{"formula": "Ti3WRu2", "case": "(110) film, about 9 Å thick", "xc": "HSEsol", "remark": "doubtful: this k-mesh is coarse for a metal", "vacuum work function [eV]": 4.7}
{"formula": "CsMo₃S₃", "sg": "No. 176", "case": "(0001)-oriented surface, thickness t = 6.6 Å", "xc": "DFT (LDA)", "vacuum work function [eV]": 3.8}
{"formula": "CaScSe2", "sg": "R-3m", "case": "(10-10) surface, 6.8 Å film", "xc": "DFT-r2SCAN", "vacuum work function [eV]": 3.7}
{"formula": "Ag₂CuSnSe₄", "sg": "No. 121", "case": "(100)-oriented surface, thickness t = 14.2 Å", "xc": "r2SCAN+D3(BJ)", "vacuum work function [eV]": 5.1}
{"formula": "Sc₅Co₂", "sg": "No. 15", "case": "(001)-oriented surface, thickness t = 12.6 Å", "xc": "DFT-r2SCAN", "vacuum work function [eV]": 3.4}
{"formula": "Ti₂PdN", "sg": "No. 194", "case": "(112̄0)-oriented surface, thickness t = 5.9 Å", "xc": "r2SCAN+D3(BJ)-ATM", "vacuum work function [eV]": 3.4}
{"formula": "HfRhNiSn", "sg": "No. 216", "case": "(110)-oriented surface, thickness t = 9.0 Å", "xc": "DFT-HSE06", "vacuum work function [eV]": 4.1}
{"formula": "TaNb₈", "case": "(100)-cut slab, approx. thickness 10 Å, Hf instead of the outermost Nb", "xc": "DFT-HSE06", "vacuum work function [eV]": 3.3}
{"formula": "La₅In₃", "sg": "No. 140", "case": "(101)-oriented surface, thickness t = 11.0 Å", "xc": "HISS", "vacuum work function [eV]": 3.2}
{"formula": "Zr2Ti2CN3", "sg": "R3m", "case": "(11-20) surface, 6.3 Å film", "xc": "DFT-r2SCAN", "vacuum work function [eV]": 3.0}
{"formula": "TiNb₄Mo₅", "sg": "No. 123", "case": "(110)-oriented surface, thickness t = 4.5 Å", "xc": "HSEsol", "vacuum work function [eV]": 4.6}
{"formula": "BaAg₄Sb₂", "sg": "No. 136", "case": "(100)-oriented surface, thickness t = 8.5 Å", "xc": "HISS", "remark": "doubtful", "vacuum work function [eV]": 4.2}
{"formula": "PtAu3", "sg": "P4/mmm", "case": "(110) surface, 8.1 Å film", "xc": "DFT-PBEsol", "vacuum work function [eV]": 5.4}
{"formula": "PdTi₂Ge₂", "sg": "No. 127", "case": "(100)-oriented surface, thickness t = 6.4 Å", "xc": "DFT-r2SCAN", "vacuum work function [eV]": 3.8}
{"formula": "BaRh₂In₅", "case": "(010)-cut slab, approximately 8 Å thick, indexed in the ordered unit cell, with Mg on the outermost In sites", "xc": "DFT-PBEsol", "vacuum work function [eV]": 3.3}
{"formula": "C14 TiZn2", "sg": "P63/mmc", "case": "(10-10) surface, 13.0 Å film", "xc": "DFT-HSE06", "remark": "doubtful", "vacuum work function [eV]": 4.1}
{"formula": "Ca₂MgIn₆", "sg": "No. 164", "case": "(112̄0)-oriented surface, thickness t = 9.6 Å", "xc": "DFT-PBEsol", "vacuum work function [eV]": 4.0}
{"formula": "UCoAl", "sg": "No. 189", "case": "(101̄0)-oriented surface, thickness t = 22.3 Å", "xc": "DFT-PBEsol", "vacuum work function [eV]": 3.2}
{"formula": "CrPdP", "sg": "No. 189", "case": "(101̄0)-oriented surface, thickness t = 10.9 Å", "xc": "DFT-r2SCAN", "vacuum work function [eV]": 4.4}
{"formula": "Ta₂CN", "sg": "No. 187", "case": "(112̄0)-oriented surface, thickness t = 7.4 Å", "xc": "r2SCAN+SOC", "vacuum work function [eV]": 4.5}
{"formula": "Fe₂Ni₃Cu", "sg": "No. 123", "case": "(110)-oriented surface, thickness t = 5.3 Å", "xc": "DFT-r2SCAN", "vacuum work function [eV]": 4.6}
{"formula": "Mg₂PdAl", "sg": "No. 194", "case": "(0001)-oriented surface, thickness t = 8.6 Å", "xc": "DFT-HSE06", "vacuum work function [eV]": 3.0}
{"formula": "Hf₃RhPd₂Al₃", "case": "(101̄0)-cut slab, approximately 12 Å thick, indexed in the ordered unit cell, with Ag on the outermost Pd sites", "xc": "DFT-PBEsol", "vacuum work function [eV]": 4.0}
{"formula": "Au2Al", "sg": "Cmc21", "case": "(110) surface, 9.6 Å film", "xc": "DFT-HSE06", "vacuum work function [eV]": 4.6}
{"formula": "La₃GeS₂", "sg": "No. 164", "case": "(112̄0)-oriented surface, thickness t = 4.2 Å", "xc": "DFT-r2SCAN", "vacuum work function [eV]": 2.5}
{"formula": "Ti₃Au₄", "sg": "No. 139", "case": "(100)-oriented surface, thickness t = 8.4 Å", "xc": "DFT-PBEsol", "vacuum work function [eV]": 4.1}
{"formula": "NaSnBr₃", "case": "S_Br (next to 3 Na and 3 Sn) in a sheet, substitution level 1/12", "xc": "DFT-r2SCAN", "remark": "doubtful", "vacuum work function [eV]": 6.0}
{"formula": "Mg₃PdAu", "sg": "No. 63", "case": "(110)-oriented surface, thickness t = 9.0 Å", "xc": "DFT-HSE06", "vacuum work function [eV]": 3.8}
{"formula": "HfZrAs₂S₂", "sg": "No. 44", "case": "(100)-oriented surface, thickness t = 5.3 Å", "xc": "r2SCAN+SOC", "vacuum work function [eV]": 3.5}
{"formula": "Ba₂Pt", "sg": "No. 166", "case": "(112̄0)-oriented surface, thickness t = 11.3 Å", "xc": "DFT-r2SCAN", "vacuum work function [eV]": 2.2}
{"formula": "La₂PtGa", "sg": "No. 11", "case": "(010)-oriented surface, thickness t = 6.5 Å", "xc": "DFT-r2SCAN", "vacuum work function [eV]": 3.1}
{"formula": "Ba₂Au₂Sn", "sg": "No. 71", "case": "(100)-oriented surface, thickness t = 9.5 Å", "xc": "BEEF-vdW", "vacuum work function [eV]": 3.0}